Computed values

At the EAM (force field) level, MgZr2Pt9 (P4/mmm) shows a Voigt–Reuss–Hill shear modulus of 16.60 GPa, a Hill-averaged Young's modulus of 47.73 GPa, a C11 of 145.7 GPa, a C12 of 125.1 GPa, a C13 of 163.2 GPa and a C33 of 211.2 GPa.

According to PET-OMat-S (machine-learned potential), TiCo2Al2 (R3m) (-2% uniaxial deformation along [0001]) has a total energy per atom referenced to zero strain of 3.042 meV per atom and an applied uniaxial stress (σ > 0 for tension) of -3.616 GPa.

At the HSE06 level, CaCo2Ge2 (I4/mmm) (in the CaCo2Sn2 lattice) (remark: doubtful: the cell isn't fully relaxed) shows a density of states N(E) averaged over approximately E_F ± 0.2 eV of 0.322 states/eV per atom, a near-E_F spin polarization of -2.27 % and a maximum site-projected spin moment of 2.099 μB.

At the HSE06 level, Ir2Co3PtAl2 (Pmmm) (under biaxial strain of +0.5% in the (001) plane) shows a computed E_gap of 0.00 eV.